Simulation summary

Within DFT-PBEsol, Sr2CaP4 (Fdd2) is found to have a volume of 24.1 Å³/atom.

The (11-20) surface of CsIBr2 (R-3m) (12.8 Å film) was studied in DFT-PBEsol, where its electron affinity χ equals 4.00 eV.

The neutral Mo_{Co} defect in MoCo2Al (Fm-3m, No. 225) (32-atom cell, from the pure elements) was studied in DFT-r2SCAN (remark: doubtful: it includes the strain energy of another functional's geometry), where its formation energy E_f equals 0.96 eV.

CoIn4 (Pm-3m, No. 221) was studied in PET-OMat-S (machine-learned potential), where its formation enthalpy equals 0.05 eV per atom.

Within PET-OMat-S (machine-learned potential), ScCo6Ge4Si2 (10-11) (P6/mmm, No. 191) (3.7 Å film) is found to have a specific surface energy of 1.42 J m⁻².

Within r²SCAN+rVV10, Cd substituting for Nb (12-fold site) in Nb3B2 (P4/mbm) (1 in 18) is found to have a density of states within about 0.4 eV of the Fermi energy of 0.318 states/eV per atom.

L12-ordered Au3Cu was studied in PBEsol+D3, where its density of states within about 0.4 eV of the Fermi energy equals 0.243 states/eV per atom.

Within SOGGA, the (001) surface of rock-salt ScAs (Fm-3m) (16.2 Å film) is found to have a specific surface energy of 0.84 J m⁻².

Within SevenNet-0 (machine-learned potential), the neutral Va_{O} defect (next to 1 P) in PbBPO5 (P3_121, No. 152) (24-atom cell, from the pure elements) is found to have a formation energy E_f of 4.19 eV.

A sheet of Sn2InSbTe5 (P21) (2 layers) was studied in DFT-r2SCAN, where its electron affinity χ equals 3.60 eV.

Within DFT-PBEsol, Sc5Al3 (100) (I4/mmm, No. 139) (8.7 Å film) is found to have a specific surface energy of 1.38 J m⁻².

Within DFT-r2SCAN, the neutral Rh_{Ga} defect (5-fold site) in LaRhGa3 (I4mm, No. 107) (25-atom cell, from the pure elements) is found to have a formation energy E_f of -0.06 eV.